Calculated properties

Task: estimate the r²SCAN+SOC result for RbTl<sub>2</sub>ZnCl<sub>5</sub> in I4/mcm.
Answer: valence spin splitting 0.00 meV, valence spin splitting coefficient α 0.00 eV Å, conduction spin splitting 0.00 meV and conduction spin splitting coefficient α 0.00 eV Å

Q: What does r²SCAN+SOC give for InF<sub>3</sub> in Cmcm?
A: The valence spin splitting is 0.00 meV, the valence spin splitting coefficient α is 0.00 eV Å, the conduction spin splitting is 0.00 meV and the conduction spin splitting coefficient α is 0.00 eV Å.

Task: estimate the r²SCAN+SOC result for Na<sub>2</sub>Ti(OH)<sub>6</sub> in R-3.
Answer: valence spin splitting 0.00 meV, valence spin splitting coefficient α 0.00 eV Å, conduction spin splitting 0.00 meV and conduction spin splitting coefficient α 0.00 eV Å

Q: What does r²SCAN+SOC give for C<sub>11</sub>H<sub>9</sub>Cl<sub>2</sub>N<sub>3</sub>O in P-1?
A: The valence spin splitting is 0.00 meV, the valence spin splitting coefficient α is 0.00 eV Å, the conduction spin splitting is 0.00 meV and the conduction spin splitting coefficient α is 0.00 eV Å.

Task: estimate the r²SCAN+SOC result for CaLaPS in R3m.
Answer: valence spin splitting 0.00 meV, conduction spin splitting 0.00 meV and conduction spin splitting coefficient α 0.09 eV Å

Task: estimate the r²SCAN+SOC result for SrLu<sub>2</sub>O<sub>4</sub> in Cmcm.
Answer: valence spin splitting 0.00 meV, valence spin splitting coefficient α 0.00 eV Å, conduction spin splitting 0.00 meV and conduction spin splitting coefficient α 0.00 eV Å

Q: What does r²SCAN+SOC give for PbAcCuS3 in P21/m?
A: The valence spin splitting is 0.00 meV, the valence spin splitting coefficient α is 0.00 eV Å, the conduction spin splitting is 0.00 meV and the conduction spin splitting coefficient α is 0.00 eV Å.

Q: What does r²SCAN+SOC give for C9H12N2O5 in P21?
A: The valence spin splitting is 1 meV and the conduction spin splitting is 0.00 meV.

Q: What does r²SCAN+SOC give for Cs<sub>2</sub>Se<sub>2</sub>S in Cmc2<sub>1</sub>?
A: The valence spin splitting is 6 meV, the conduction spin splitting is 0.00 meV and the conduction spin splitting coefficient α is 0.15 eV Å.

Task: estimate the r²SCAN+SOC result for CH<sub>6</sub>BeCl<sub>3</sub>P in Pc.
Answer: valence spin splitting 1 meV and conduction spin splitting 0.00 meV

Q: What does r²SCAN+SOC give for C<sub>17</sub>H<sub>19</sub>ClN<sub>2</sub>S in Pc?
A: The valence spin splitting is 1 meV and the conduction spin splitting is 0.00 meV.

Task: estimate the r²SCAN+SOC result for N<sub>2</sub>S<sub>3</sub>Cl<sub>2</sub> in P2<sub>1</sub>.
Answer: valence spin splitting 2 meV and conduction spin splitting 1 meV

Task: estimate the r²SCAN+SOC result for CaHgAl2Br8 in R-3.
Answer: valence spin splitting 0.00 meV, valence spin splitting coefficient α 0.00 eV Å, conduction spin splitting 0.00 meV and conduction spin splitting coefficient α 0.00 eV Å

Task: estimate the r²SCAN+SOC result for Ba<sub>2</sub>VN<sub>3</sub> in Cmce.
Answer: valence spin splitting 0.00 meV, valence spin splitting coefficient α 0.00 eV Å, conduction spin splitting 0.00 meV and conduction spin splitting coefficient α 0.00 eV Å

Task: estimate the r²SCAN+SOC result for Li<sub>2</sub>CaCeCl<sub>8</sub> in P-1.
Answer: valence spin splitting 0.00 meV, valence spin splitting coefficient α 0.00 eV Å, conduction spin splitting 0.00 meV and conduction spin splitting coefficient α 0.00 eV Å

Task: estimate the r²SCAN+SOC result for Li<sub>2</sub>MoSiN<sub>4</sub> in I-4.
Answer: valence spin splitting 43 meV and conduction spin splitting 0.00 meV

Task: estimate the r²SCAN+SOC result for YBO3 in P-1.
Answer: valence spin splitting 0.00 meV, valence spin splitting coefficient α 0.00 eV Å, conduction spin splitting 0.00 meV and conduction spin splitting coefficient α 0.00 eV Å

Q: What does r²SCAN+SOC give for Cs<sub>2</sub>Al(NO<sub>3</sub>)<sub>5</sub> in P3<sub>1</sub>21?
A: The valence spin splitting is 1 meV and the conduction spin splitting is 0.00 meV.

Task: estimate the r²SCAN+SOC result for Fr<sub>2</sub>TlF<sub>3</sub> in Cmcm.
Answer: valence spin splitting 0.00 meV, valence spin splitting coefficient α 0.00 eV Å, conduction spin splitting 0.00 meV and conduction spin splitting coefficient α 0.00 eV Å

Q: What does r²SCAN+SOC give for C<sub>7</sub>H<sub>8</sub>O in P2<sub>1</sub>?
A: The valence spin splitting is 0.00 meV and the conduction spin splitting is 0.00 meV.

Q: What does r²SCAN+SOC give for Ba<sub>2</sub>Cu<sub>2</sub>TeSF<sub>2</sub> in P4mm?
A: The valence spin splitting is 0.00 meV, the valence spin splitting coefficient α is 0.07 eV Å and the conduction spin splitting is 0.00 meV.

Q: What does r²SCAN+SOC give for TiSn(BO3)2 in R-3?
A: The valence spin splitting is 0.00 meV, the valence spin splitting coefficient α is 0.00 eV Å, the conduction spin splitting is 0.00 meV and the conduction spin splitting coefficient α is 0.00 eV Å.

Task: estimate the r²SCAN+SOC result for C<sub>19</sub>H<sub>16</sub>N<sub>2</sub>O<sub>2</sub> in P-1.
Answer: valence spin splitting 0.00 meV, valence spin splitting coefficient α 0.00 eV Å, conduction spin splitting 0.00 meV and conduction spin splitting coefficient α 0.00 eV Å

Q: What does r²SCAN+SOC give for SbP2O6F in C2/c?
A: The valence spin splitting is 0.00 meV, the valence spin splitting coefficient α is 0.00 eV Å, the conduction spin splitting is 0.00 meV and the conduction spin splitting coefficient α is 0.00 eV Å.